Simulation summary

formula & symmetry & method & result \\
\hline
AuBiGe & P3m1 & GGA-PBEsol & theoretical density 11.46 g cm⁻³; avg. NN distance r$_{NN}$ 2.681 Å; a-axis length 4.039 Å; cell parameter along the c axis 4.907 Å; average distance from the Ge site to its 3 nearest neighbors 2.577 Å \\
CdCu2O3 & Pmmn & GGA-PBEsol & theoretical density 6.770 g cm⁻³; avg. NN distance r$_{NN}$ 1.933 Å; a-axis length 3.959 Å; unit cell dimension b 9.794 Å; cell parameter along the c axis 3.637 Å; average bond length from Cd to its 8 closest atoms 2.553 Å \\
AsCoLa & I4$_{1}$md & r²SCAN & theoretical density 7.111 g cm⁻³; avg. NN distance r$_{NN}$ 2.649 Å; a-axis length 4.168 Å; cell parameter along the c axis 14.66 Å; average distance from the Co site to its 3 nearest neighbors 2.426 Å \\
AuHfSc$_{2}$ & P4/mmm & GGA-PBEsol & theoretical density 9.427 g cm⁻³; avg. NN distance r$_{NN}$ 2.960 Å; a-axis length 3.220 Å; cell parameter along the c axis 7.907 Å; average distance from the Au site to its 12 nearest neighbors 3.008 Å \\
Cr$_{2}$Mo$_{3}$TiV$_{6}$ & Immm & r²SCAN & theoretical density 7.524 g cm⁻³; avg. NN distance r$_{NN}$ 2.573 Å; a-axis length 4.259 Å; unit cell dimension b 6.040 Å; cell parameter along the c axis 12.79 Å; average bond length from Cr to its 8 closest atoms 2.583 Å \\
As$_{4}$Mg$_{2}$Sr$_{3}$ & C2/m & r²SCAN & theoretical density 4.242 g cm⁻³; avg. NN distance r$_{NN}$ 2.788 Å; a-axis length 16.37 Å; unit cell dimension b 4.435 Å; cell parameter along the c axis 7.105 Å; angle between the a and c axes of the conventional cell 112.0 deg \\
Ag$_{2}$AlInZn$_{2}$Zr$_{2}$ & P$\bar{4}$m2 & r²SCAN & theoretical density 7.745 g cm⁻³; avg. NN distance r$_{NN}$ 2.835 Å; a-axis length 4.648 Å; cell parameter along the c axis 6.656 Å; average distance from the Zn site to its 14 nearest neighbors 3.048 Å \\
Cu$_{8}$Ga & I4/mmm & r²SCAN & theoretical density 9.074 g cm⁻³; avg. NN distance r$_{NN}$ 2.526 Å; a-axis length 7.623 Å; cell parameter along the c axis 3.641 Å; average distance from the Cu site to its 12 nearest neighbors 2.551 Å \\
Ba$_{2}$GeZn & Fm$\bar{3}$m & r²SCAN & theoretical density 5.168 g cm⁻³; avg. NN distance r$_{NN}$ 3.505 Å; a-axis length 8.095 Å; average distance from the Ge site to its 8 nearest neighbors 3.505 Å \\
BaSr2Tl3S3Cl3 & Cm & r2SCAN+rVV10 & theoretical density 5.010 g cm⁻³; avg. NN distance r$_{NN}$ 2.972 Å; a-axis length 7.488 Å; unit cell dimension b 12.97 Å; cell parameter along the c axis 8.097 Å; angle between the a and c axes of the conventional cell 108.0 deg \\
Ga2SeS4 & C2/m & r2SCAN+D3(BJ) & theoretical density 3.723 g cm⁻³; avg. NN distance r$_{NN}$ 2.287 Å; a-axis length 11.94 Å; unit cell dimension b 3.617 Å; cell parameter along the c axis 8.811 Å; angle between the a and c axes of the conventional cell 125.7 deg \\
CdIn$_{2}$Ti$_{2}$Zr & I4/mmm & r²SCAN & theoretical density 7.411 g cm⁻³; avg. NN distance r$_{NN}$ 3.004 Å; a-axis length 4.258 Å; cell parameter along the c axis 26.16 Å; average distance from the Cd site to its 12 nearest neighbors 3.048 Å \\
Sn4SeTe3 & Pmmm & r²SCAN & theoretical density 6.267 g cm⁻³; avg. NN distance r$_{NN}$ 3.107 Å; a-axis length 4.435 Å; unit cell dimension b 6.309 Å; cell parameter along the c axis 8.870 Å; average distance from the Sn site to its 6 nearest neighbors 3.143 Å \\
AsBa$_{3}$Br$_{3}$P$_{2}$Sr$_{3}$ & Cm & r²SCAN & theoretical density 4.137 g cm⁻³; avg. NN distance r$_{NN}$ 3.154 Å; a-axis length 7.979 Å; unit cell dimension b 13.82 Å; cell parameter along the c axis 8.103 Å; angle between the a and c axes of the conventional cell 109.2 deg \\
AgSn$_{3}$ & R$\bar{3}$m & r²SCAN & theoretical density 7.456 g cm⁻³; avg. NN distance r$_{NN}$ 2.911 Å; a-axis length 4.325 Å; average distance from the Sn site to its 6 nearest neighbors 3.007 Å \\
CaLaNbO$_{6}$Zn & P1 & GGA-PBEsol & theoretical density 5.859 g cm⁻³; avg. NN distance r$_{NN}$ 2.053 Å; a-axis length 5.556 Å; unit cell dimension b 5.579 Å; cell parameter along the c axis 5.580 Å; average distance from the Ca site to its 12 nearest neighbors 2.812 Å \\